Calculated properties

[r2SCAN + T-matrix and Boltzmann transport] cubic boron phosphide, point defect W_{B}, 1 × 10²⁰ cm⁻³ neutral defects, each with 1 unpaired spin (remark: this method missed its lab check; leaves out scattering by the defect's spin or reorientation; rough, as its electronic state depends on the k-points; the force constants are rough; sensitive to a small gap between the defect's levels): mode-averaged phonon-defect scattering rate at 1.5 THz with only the interatomic force constants (IFCs) perturbed = 0.23 ns⁻¹, mode-averaged phonon-defect scattering rate at 2 THz with only the interatomic force constants (IFCs) perturbed = 0.72 ns⁻¹, mode-averaged phonon-defect scattering rate at 3 THz with only the interatomic force constants (IFCs) perturbed = 3.7 ns⁻¹, mode-averaged phonon-defect scattering rate at 4 THz with only the interatomic force constants (IFCs) perturbed = 12 ns⁻¹, mode-averaged phonon-defect scattering rate at 6 THz with only the interatomic force constants (IFCs) perturbed = 160 ns⁻¹, mode-averaged phonon-defect scattering rate at 8 THz with only the interatomic force constants (IFCs) perturbed = 190 ns⁻¹
[transition-state theory with Eckart tunneling on PBE0-D3(BJ)//ωB97X-D3(BJ)] gas-phase abstraction Rh(EtCp)(chd) + F → Rh(cyclo[C(CHCH3)CHCHCHCH])(chd) + HF, chd: 1,3-cyclohexadiene (remark: not checked against measurements; in ωB97M-V at 300 °C it's limited by collisions, so only an upper bound; overstated, as the saddle lies below the reactants): log₁₀ of the rate coefficient in cm³ molecule⁻¹ s⁻¹ at 100 °C in the high-pressure limit = -9.3, log₁₀ of the rate coefficient in cm³ molecule⁻¹ s⁻¹ at 200 °C in the high-pressure limit = -9.2, log₁₀ of the rate coefficient in cm³ molecule⁻¹ s⁻¹ at 300 °C in the high-pressure limit = -9.2, log₁₀ of the rate coefficient in cm³ molecule⁻¹ s⁻¹ at 400 °C in the high-pressure limit = -9.2
[DD-r2SCAN] β-gallia in C2/m, In_{Ga}-Oᵢ pair, lowest-energy configuration for each charge state (remark: the pair may not be bound; the supercell may bias an open shell's anisotropy; not checked against measurements): min eig(Pij), elastic dipole tensor, q = +1, EF − E_VBM = 0 (positive for expansion) = 17.6 eV, intermediate principal component of the defect elastic dipole in charge state +1, Fermi energy at the valence-band maximum, positive for a defect that expands the host = 21.7 eV, maximum eigenvalue of the elastic dipole tensor Pij for q = +1 and EF = E_VBM (positive = expansive) = 21.9 eV
[r2SCAN+rVV10] hydroxylated (111) surface of bixbyite In₂O₃ with a bridging OH density of 3.4 nm⁻², band of the In-O stretch of O bonded to In and Mo (mixed with the Mo-Cl stretch of Cl bonded to Mo; one mode per cell) at the reacting site after the step O-H* + MoO2Cl2 → O-MoO2Cl* + HCl, supercell cross-section 1.8 nm² (remark: such values missed their lab check in r2SCAN+rVV10; the product may have lower forms): band position (harmonic approximation) = 343 1/cm, ω_harm (D in place of H) = 343 1/cm
[LC-ωPBE-D3(BJ)/SMD//B3LYP-D4] aqueous cleavage of the Si-C bond of Si(OH)2F-CH2SiH3 (a cluster model of SiC or SiCO) by water (helped by ethylenediamine), 1 M etchant, 3 more waters treated explicitly, associative channel, distinct from the lowest-lying path found (remark: this method missed its lab check): activation free energy at 25 °C (largest rise from the reactants or any earlier minimum) = 127.0 kJ/mol
[HSE06 on r2SCAN+rVV10 geometries] ZrO₂:In (6.25 cat%) in the monoclinic P21/c phase with compensating V_O on 1.56% of sites, +2% biaxial strain relative to the polar phase's (001) plane, lowest-energy orientation for this phase, one Zr₃₀In₂O₆₃ SQS cell (remark: not checked against measurements): top of the occupied states relative to that of the polar orthorhombic Pca2_1 film, anion-aligned = 0.07 eV, CBM relative to the polar Pca21 film's CBM, anion-aligned = 0.04 eV
[HSE06-D3(BJ)//r2SCAN+rVV10] bare A face of InP(111) reconstructed with 2×2 periodicity, reaction Ga(C2H5)3(g) → Ga(C2H5)2* + C2H5* (dissociative adsorption; Ga(C2H5)2 goes to the P atom and C2H5 to the In atom) at two bonded surface atoms (bare In and bare P), periodic surface cell, 1.80 nm² (remark: not checked against measurements): E_ads before reaction (negative = bound) = -1.16 eV, E(product) − E(separated reactants) = -1.84 eV
[r²SCAN] ferroelectric orthorhombic Hf₀.₅Zr₀.₅O₂ (space group Pca21) with 1.56% of the anion sites occupied by Se, unstressed, one Hf₁₆Zr₁₆O₆₃Se special quasi-random structure, single-domain, long axis labelled 1, positive 3 along the polarization relative to the fluorite parent phase (remark: not checked against measurements): elastic modulus C11 = 364 GPa, elastic modulus C22 = 387 GPa, elastic modulus C33 = 378 GPa, elastic modulus C23 = 127 GPa, elastic modulus C13 = 106 GPa, elastic modulus C12 = 140 GPa
[r2SCAN+rVV10] bare TiSi₂ (001) substrate (C54 phase), N atom (bonded to 2 C and Zr, and to Ti of the surface; one of 3 alike) of intact adsorbed Zr(NMe2)4, surface concentration Γ = 0.64 nm⁻² (remark: the thin slab distorts; the surface is metastable, as it has a lower form; a bond of the surface opens): length of the shortest nitrogen–carbon bond = 1.47 Å, max. N-C bond distance = 1.48 Å, N–Zr bond length = 2.26 Å, r(N_ads–Ti_surf) = 2.18 Å, Δz above the uppermost heavy atom of the adsorbate-free surface = 2.2 Å
[LAK on r2SCAN geometries] amorphous multicomponent oxide with In, Ga and Zn cations in a mole ratio of 1:4:1, Zn atom (bonded to 4 O; 2.41 Å from the defect) at interstitial H (charge +1; as a hydroxyl; nearest metals Ga at 2.2 Å, Zn at 2.4 Å, Ga at 2.7 Å, In at 2.8 Å and In at 2.9 Å) (remark: such values missed their lab check; a learned potential made the glass): ⁶⁷Zn quadrupolar coupling constant C_Q = -20.0 MHz
[PBEsol] amorphous InGaZnO₄ with 6.9 OH/nm², band of the O-H stretch of OH bonded to two Zn (one mode per cell) at the reacting site before the step O-H* + MoO2Cl2 → O-MoO2Cl* + HCl, supercell cross-section 1.2 nm² (remark: one small patch, and a learned potential made the glass): average interatomic distance in the bonds that stretch = 0.976 Å
[RPBE at r2SCAN's lattice] wurtzite AlN in P63mc, Be on Al's site next to Ge on Al's site, charge +1, C1 symmetry: ⟨d(Be–N)⟩ over 2 N neighbors of the defect Be = 1.708 Å